Calculated properties

An O atom (bonded to 1 Ga and 3 Zn; 2.72 Å from the defect) at an O vacancy holding one H (charge +1; as H on metal; the missing O was bonded to 1 Ga and 3 Zn; nearest metals Ga at 1.8 Å, Zn at 1.9 Å, Zn at 2.9 Å, Zn at 3.1 Å and Ga at 3.3 Å) in amorphous InGaZnO4 generated with a cooling rate of 3 K/ps was studied in r2SCAN meta-GGA (remark: such values missed their lab check; a learned potential made the glass; includes a lasting rearrangement of the glass), where its nuclear quadrupole coupling constant C_Q of ¹⁷O equals 1.76 MHz and its EFG asymmetry parameter η equals 0.34. Within r2SCAN-D4//ωB97X-D3(BJ), gaseous HfCl3(OtBu) (name: (tert-butoxo)trichlorohafnium) (remark: not checked against measurements) is found to have a vertical ionization energy of 10.06 eV, an adiabatic ionization energy (AIE) of 9.63 eV, an EA (adiabatic) of 0.60 eV and an anion vertical detachment energy of 2.04 eV. Li2Rh3B2 in Pbam, No. 55 (after r2SCAN structural relaxation, unit cell with c < a < b) was studied in r2SCAN+SOC, where its specific Sharvin conductance, (001) plane equals 0.385 ×10¹⁵ S/m², its specific Sharvin conductance, (100) plane equals 0.316 ×10¹⁵ S/m², its specific Sharvin conductance, (010) plane equals 0.280 ×10¹⁵ S/m², its specific Sharvin conductance, (110) plane equals 0.303 ×10¹⁵ S/m², its specific Sharvin conductance, (101) plane equals 0.363 ×10¹⁵ S/m² and its specific Sharvin conductance, (011) plane equals 0.372 ×10¹⁵ S/m². the reaction CH2NH* → CH2* + NH* on Pt(111) was studied in RPBE//rev-vdW-DF2 (remark: not checked against measurements), where its reaction energy for separately adsorbed reactants and products equals 0.13 eV. Within transition-state theory on r2SCAN+rVV10, the reaction O-H* + MoOCl4 → O-MoOCl3* + HCl on a-Al2O3 slab with 7.2 surface OH per nm² (in-plane cell area 1.11 nm², pressure of the gas 10 Pa) (remark: this method missed its lab check on sticking probabilities; one patch of a glass that a learned potential made; other bonds change too; the slab has a lower form) is found to have a common logarithm of the rate coefficient for the reverse process (per second) at 250 °C of 8.3 and a log10 of the reactive uptake coefficient at 250 °C of 0.0. Within PBEsol ΔSCF on r2SCAN+rVV10 geometries, an O atom (bonded to H and C, and to Al of the surface) of intact adsorbed EtOH on bare AlN(10-10) (coverage 1.08 per nm²) (remark: its lab check passed, but had no case like this; at best metastable, as a reacted form is lower) is found to have an E_B(O 1s) (adsorbate-free surface E_vac = 0, calibrated to one experimental line) of 539.62 eV. polar orthorhombic (Pca21) HfO2 with Ca on 6.25% of the cation sites and compensating vacancies on 3.12% of the O sites (stress-free, one quasi-random Hf30Ca2O62 cell) was studied in r2SCAN meta-GGA (remark: not checked against measurements), where its Hill-averaged bulk modulus equals 207 GPa and its Hill-averaged shear modulus equals 103 GPa. The initial uptake of (cyclopentadienyl)tris(dimethylamido)hafnium after the inhibitor 2,2,6,6-tetramethyl-3,5-heptanedione (enol) (100 Pa; a full layer wherever it stays) on bare W(110) versus amorphous SiO2 with 4.1 OH per nm² (precursor at 10 Pa) was studied in transition-state theory on r2SCAN+rVV10 (no better than guessing on published processes) (remark: this method missed its lab check on sticking probabilities; first steps on ideal surfaces, not a film's selectivity; one patch of a glass that a learned potential made; the slab has a lower form; this approach missed its lab check on selectivity; uptake on SiO2 may be too low; uptake on W(110) is rough), where its log10 of the W(110)/SiO2 uptake rate ratio at 150 °C equals -13.8, its log10 of the W(110)/SiO2 uptake rate ratio at 250 °C equals 2.1 and its log10 of the W(110)/SiO2 uptake rate ratio at 350 °C equals 1.6. Within r2SCAN+rVV10, polar Pca2₁ orthorhombic HfO2 (single-domain (011) epitaxial film at 0% in-plane biaxial strain, 1 ∥ long axis, 3 ∥ polarization defined relative to the fluorite phase) (remark: not checked against measurements) is found to have an elastic stiffness constant C11 of 414 GPa, an elastic stiffness constant C22 of 420 GPa, an elastic stiffness constant C33 of 408 GPa, an elastic stiffness constant C23 of 135 GPa, an elastic stiffness constant C13 of 121 GPa and an elastic stiffness constant C12 of 160 GPa. Within HSE06 hybrid DFT, interstitial N next to interstitial O in 4H-SiC in P63mc (4H polytype, charge 0, spin 1/2, about Cs symmetry, nucleus: N with 1 C at 1.35 Å and 2 Si at 1.72 to 1.83 Å, part of the defect and with the most spin) (remark: this charge is never the stable one) is found to have an isotropic hyperfine parameter A_iso of ¹⁴N of 14.2 MHz, a nitrogen-14 anisotropic hyperfine parameter (A∥ − a)/2 of 20.0 MHz, a ¹⁴N NQCC of -1.19 MHz, an EFG asymmetry parameter η of 0.33, a net spin within the atom's Voronoi cell of 0.370 electrons and a s-orbital spin population in the atom's PAW sphere of 0.010 electrons. the reaction Al(hfac)(CH3)2* → Al(CH3)2* + hfac* on Ru(0001) (hfac: hexafluoroacetylacetonate) was studied in harmonic transition-state theory on RPBE//rev-vdW-DF2 (remark: only an estimate, as no saddle converged; further bonds break past the saddle), where its log10 of the backward rate constant in site⁻¹ s⁻¹ at 300 °C and unit coverages equals 9.3 and its base-10 logarithm of the reactive sticking coefficient at 300 °C equals -15.5. Within r2SCAN meta-GGA, an O atom (bonded to 1 In and 2 Ga at 1.82 to 2.14 Å) in a-InGaO (In:Ga = 1:1) (defect-free, melt-quenched sample 4) (remark: such values missed their lab check; a learned potential made the glass) is found to have a nuclear quadrupole coupling constant C_Q of ¹⁷O of 6.47 MHz and an EFG asymmetry parameter η of 0.30. Within RPBE//rev-vdW-DF2, the surface dissociation step SiH2Cl2* + * → SiHCl2* + H* on Ni/Si-terminated NiSi(111) (remark: not checked against measurements) is found to have a reaction energy for separately adsorbed reactants and products of -1.21 eV. Within r2SCAN meta-GGA, a +2 charged peroxide defect (self-trapped holes) in amorphous indium gallium zinc oxide (In:Ga:Zn = 3:1:1) (mean across valence-band-edge sites) (remark: a learned potential made the glass; not checked against measurements, and a related check on crystals missed) is found to have a (+2/0) thermodynamic transition level below the conduction band edge of 1.20 eV and a (+2/0) thermodynamic transition level above the valence band edge of -0.04 eV. Within rev-vdW-DF2, SiCl3(ads) on Ni(111) is found to have a closest Si(ads)–Ni(surf) contact of 2.31 Å, a closest Cl(ads)–Ni(surf) contact of 2.38 Å and a longest Cl-Si bond length in the adsorbate of 2.28 Å. CoB in Pnma, No. 62 (r2SCAN-relaxed structure, b < c < a) was studied in LAK (remark: it has a gap, or nearly one, in some functional, so may be no metal), where its specific Sharvin conductance, (001) plane equals 0.0530 ×10¹⁵ S/m², its specific Sharvin conductance, (100) plane equals 0.0578 ×10¹⁵ S/m², its specific Sharvin conductance, (010) plane equals 0.0563 ×10¹⁵ S/m², its specific Sharvin conductance, (110) plane equals 0.0560 ×10¹⁵ S/m², its specific Sharvin conductance, (101) plane equals 0.0566 ×10¹⁵ S/m² and its specific Sharvin conductance, (011) plane equals 0.0576 ×10¹⁵ S/m². Within HSE06 hybrid DFT, Sr/Zr co-substituted wurtzite AlN with cation-site fractions of 4.17% Sr and 4.17% Zr (unstressed single-domain crystal, disorder represented by a single Al44Sr2Zr2N48 quasirandom cell) (remark: not checked against measurements) is found to have an e33 piezoelectric coefficient of 1.71 C/m², an e31 piezoelectric coefficient of -0.59 C/m², an e15 piezoelectric coefficient of -0.36 C/m² and an e31,f of -1.19 C/m². Lu-Ta co-doped m-Hf0.5Zr0.5O2 (P21/c), 3.12 cat% Lu and 3.12 cat% Ta (σ = 0, single SQS configuration, Hf15Zr15LuTaO64) was studied in r2SCAN+rVV10 (remark: not checked against measurements), where its pseudocubic short-axis length equals 5.110 Å, its median of the three pseudocubic lattice parameters equals 5.208 Å and its max(a_pc, b_pc, c_pc) equals 5.272 Å. An O atom (neighbours In at 2.10 Å (which has 5 O), In at 2.16 Å (5 O), In at 2.22 Å (6 O); 3.62 Å from the defect) at an O vacancy holding one H (charge -1; as H on metal; the missing O was bonded to 3 In and 1 Ga; nearest metals In at 2.0 Å, Ga at 2.1 Å, In at 2.5 Å, In at 3.3 Å and In at 3.6 Å) in a-InGaO (In:Ga = 3:1) was studied in LAK ΔSCF on r2SCAN geometries (remark: not checked against measurements; a learned potential made the glass; it may ionize in a larger cell; metals trap two of the electrons, and in HSE06 such forms are almost never as stable as charge +1; includes a lasting rearrangement of the glass; without the cell's charged background, about 0.2 eV higher per unit of positive charge), where its ΔE_B(O 1s) with respect to the pristine-film O average equals -0.37 eV. An As interstitial in ZnO was studied in r2SCAN meta-GGA, where its shortest As–O bond length, q = +3 equals 1.80 Å, its shortest As–O bond length, q = +1 equals 1.88 Å and its shortest As–O bond length, q = 0 equals 1.79 Å. The etch step (*Si)SiCl3 + Cl(g) → *Si• + SiCl4(g) (Cl• breaking the last Si-Si back bond; once the site has reacted with 2 Cl2; Ge in place of one of the site's Si neighbours) on Si(100)(2×1)-Cl, one Cl atop each dimer atom (periodic surface cell, 1.18 nm² in area) was studied in RPBE//r2SCAN+rVV10 (remark: r2SCAN+rVV10 missed its lab check on barriers; a lower path may exist; includes the strain of a crowded layer; semilocal DFT tends to lower or remove radicals' barriers), where its ΔE‡ relative to the adsorbed state equals 0.48 eV and its activation energy of the reverse reaction, measured from the adsorbed products equals 6.08 eV. Within DFT-LDA, Sr-doped monoclinic HfO2 (P21/c) with Sr on 3.12% of cation sites and charge-compensating vacancies on 1.56% of O sites (+1% biaxial strain relative to the polar phase's (001) plane, lowest-energy orientation for this phase, one Hf31SrO63 SQS cell) (remark: not checked against measurements) is found to have a pseudocubic short-axis length of 5.032 Å, a median of the three pseudocubic lattice parameters of 5.182 Å and a max(a_pc, b_pc, c_pc) of 5.245 Å. Within ωB97X-D3(BJ), gaseous Si(NMe2)⁺ (singlet, cation of: (dimethylamido)silicon) is found to have a net Hirshfeld charge on the Si atom of 0.73 e and a net charge on the dimethylamino ligand from Hirshfeld population analysis of 0.28 e. Within r2SCAN+rVV10, the reaction O-H* + Ru(EtCp)2 → O-Ru(EtCp)* + EtCpH (Ru(EtCp)2 = bis(ethylcyclopentadienyl)ruthenium) at a full inhibitor layer of butyl(dimethylamino)dimethylsilane (bound by SiMe2(nBu)(NMe2) + H* → SiC6H15* + C2H7N; 2.1 per nm²) on a-SiO2 slab with 4.1 surface OH per nm² (1.45 nm² of surface per supercell) (remark: an unconfirmed saddle; one patch of a glass that a learned potential made; the slab has a lower form) is found to have a transition-state Bader charge of the reacting O atom of -1.43 e, a transition-state Bader charge of the reacting H atom of 0.44 e, a transition-state Bader charge of the reacting Ru atom of 0.79 e and a transition-state Bader charge of the reacting C atom of -0.19 e.